DFT results

| formula | symmetry | system | theory | remark | result |
|---|---|---|---|---|---|
| monoclinic zinc diarsenide | - | arsenic-site silicon, Wyck. 4e, frac. coords [0.39, 0.58, 0.72] | DD-RSH-CAM | - | (0/1−) charge transition level above the VBM 0.03 eV; (0/1−) charge transition level below the CBM 0.90 eV |
| hexagonal La2O3 | P-3m1 | interstitial Au | r2SCAN with HSE06 band edges | further charges may be stable | (2+/1+) charge transition level above the VBM 1.62 eV; (2+/1+) charge transition level below the CBM 3.67 eV; (1+/1−) charge transition level above the VBM 3.16 eV; (1+/1−) charge transition level below the CBM 2.13 eV |
| Ag2GeTe3(11-1) | No. 9 | outermost layer Ag, subsurface Ag and Te, from the bulk band edges | DFT-HSE06 | - | IP 5.34 eV |
| Sr2Ru3O8 | No. 12 | - | DFT-r2SCAN | - | formation energy per atom -1.81 eV atom⁻¹ |
| MgPt5Ge(100) | No. 123 | outermost layer half a plane of MgPt2, subsurface Pt3Ge | DFT-r2SCAN | - | surface energy per unit area 1.92 J m-2 |
| double perovskite Ba2MgMoO6 | - | missing barium atom | r2SCAN with HSE06 band edges | further charges may be stable | unpaired-spin count for q = +2 0.00; unpaired-spin count for q = -1 1; unpaired-spin count for q = -2 0.00 |
| AgAl(SO4)2 | C2/m | (001) surface, ending in half a plane of Ag over O, from the bulk band edges | DFT-HSE06 | - | IP 6.83 eV |
| RbTmP4O12 | P21/c | F on O's site, site 4e at 0.37 0.03 0.34 | r2SCAN with HSE06 band edges | 4f levels left out | (1+/1−) charge transition level above the VBM 4.72 eV; (1+/1−) charge transition level below the CBM 2.85 eV |
| YGaS3 | No. 40 | interstitial sulfur, Δμ at the growth limit of lowest defect ΔHf | r2SCAN+rVV10 with HSE06 band edges | further charges may be stable | formation energy ΔEf with the Fermi level at the center of the bandgap 0.39 eV |
| double perovskite Ba2ScTaO6 | No. 225 | neutral missing scandium atom, in the scandium-rich limit | DFT-r2SCAN | - | defect formation enthalpy ΔHf 13.71 eV |
| CdZn4Te4Se(010) | No. 44 | outermost layer Zn, subsurface Te, Te, Zn and CdSe | r2SCAN+rVV10 | - | surface energy per unit area 0.46 J m-2 |
| BiOS(103) | No. 139 | outermost layer O, subsurface S, from the bulk band edges | r2SCAN+rVV10 | - | IP 5.15 eV |
| BaP10 | No. 36 | phosphorus-site sulfur, Wyckoff position 4a (0, 0.19, 0.58) | r2SCAN with HSE06 band edges | further charges may be stable | full width at half maximum of the emission band at room temperature for hole capture at charge -1 0.33 eV |
| Sr2FeIr | No. 160 | - | r2SCAN+rVV10 | - | DOS at EF with SOC 0.57 per eV per atom |
| Bi3InS6 | No. 160 | missing bismuth atom, Wyckoff position 3a at (0, 0, 0), chemical potentials most favourable to the defect | r2SCAN+rVV10 with HSE06 band edges | - | formation energy ΔEf with the Fermi level at the center of the bandgap 1.03 eV |
| scheelite-type lutetium orthovanadate(101) | No. 88 | outermost layer Lu, subsurface O, from the bulk band edges | DFT-HSE06 | - | electron affinity 2.87 eV |